Within HSE06 on r²SCAN geometries, an O atom (bonded to 2 In and 1 Ga at 1.92 to 2.11 Å) in amorphous In-Ga-Zn oxide (In:Ga:Zn = 2:1:1) (defect-free, quenched sample 4) (remark: such values missed their lab check; a learned potential made the glass) is found to have a ¹⁷O QCC (C_Q) of 4.90 MHz.

Within LAK on r²SCAN geometries, an O atom (bonded to 1 In, 1 Ga and 1 Zn; 2.14 Å from the defect) at interstitial H (charge +1; as a hydroxyl; nearest metals Ga at 2.4 Å, Zn at 2.5 Å, Ga at 2.7 Å, Ga at 3.4 Å and Zn at 3.5 Å) in reduced-density amorphous InGaZnO4 (ρ = 5.24 g cm⁻³) (remark: such values missed their lab check; a learned potential made the glass) is found to have a ¹⁷O QCC (C_Q) of 4.01 MHz.

Within HSE06 on r²SCAN geometries, an O atom (bonded to 2 In and 1 Ga; 3.13 Å from the defect) at an O vacancy (charge 0; the missing O was bonded to 1 In, 1 Ga and 1 Zn; nearest metals Ga at 1.5 Å, Zn at 1.6 Å, In at 2.1 Å, In at 3.2 Å and In at 3.4 Å) in amorphous indium gallium zinc oxide with an atomic ratio of In:Ga:Zn = 4:2:3 (remark: such values missed their lab check; a learned potential made the glass) is found to have a ¹⁷O QCC (C_Q) of 5.00 MHz.

An O atom (bonded to 1 In and 3 Zn; 2.41 Å from the defect) at interstitial H (charge +1; as a hydroxyl; nearest metals Zn at 2.2 Å, Zn at 2.3 Å, Zn at 2.4 Å, In at 2.8 Å and In at 2.9 Å) in amorphous indium gallium zinc oxide with an atomic ratio of In:Ga:Zn = 5:1:6 was studied in DFT-r2SCAN (remark: such values missed their lab check; a learned potential made the glass; the sign means little, as η is near 1), where its ¹⁷O QCC (C_Q) equals 1.72 MHz and its quadrupolar asymmetry parameter η_Q equals 0.94.

Within LAK on r²SCAN geometries, an O atom (bonded to 4 In; 3.30 Å from the defect) at an O vacancy holding one H (charge -1; as H on metal; the missing O was bonded to 3 In; nearest metals In at 1.8 Å, In at 1.9 Å, In at 2.2 Å, In at 3.5 Å and In at 3.5 Å) in a-In2O3 (remark: such values missed their lab check; a learned potential made the glass; it may ionize in a larger cell; metals trap two of the electrons, and in HSE06 such forms are almost never as stable as charge +1) is found to have a ¹⁷O QCC (C_Q) of 2.34 MHz.

An O atom (bonded to 2 Ga; 3.01 Å from the defect) at an O vacancy holding one H (charge +1; as H on metal; the missing O was bonded to 4 Ga; nearest metals Ga at 1.8 Å, Ga at 2.1 Å, Ga at 2.2 Å, Ga at 2.3 Å and Ga at 3.4 Å) in amorphous Ga2O3 was studied in LAK on r²SCAN geometries (remark: such values missed their lab check; a learned potential made the glass), where its ¹⁷O QCC (C_Q) equals -5.24 MHz.

An O atom (bonded to 2 In and 2 Ga; to 1 In and 2 Ga without the defect; 2.94 Å from the defect) at an O vacancy holding one H (charge +1; as H on metal; the missing O was bonded to 3 In; nearest metals In at 2.0 Å, In at 2.2 Å, In at 2.5 Å, Ga at 3.4 Å and In at 3.4 Å) in amorphous In-Ga oxide (In:Ga = 1:1) was studied in HSE06 on r²SCAN geometries (remark: such values missed their lab check; a learned potential made the glass), where its ¹⁷O QCC (C_Q) equals -2.79 MHz.

An O atom (bonded to 2 In, 1 Ga and 1 Zn; 2.93 Å from the defect) at interstitial H (charge -1; as a hydroxyl; nearest metals Zn at 2.3 Å, Zn at 2.6 Å, Zn at 2.6 Å, In at 2.7 Å and Ga at 3.0 Å) in amorphous indium gallium zinc oxide with an atomic ratio of In:Ga:Zn = 5:1:3 was studied in DFT-r2SCAN (remark: such values missed their lab check; a learned potential made the glass; it may ionize in a larger cell; metals trap two of the electrons, and in HSE06 such forms are almost never as stable as charge +1; the sign means little, as η is near 1), where its ¹⁷O QCC (C_Q) equals 1.60 MHz and its quadrupolar asymmetry parameter η_Q equals 0.97.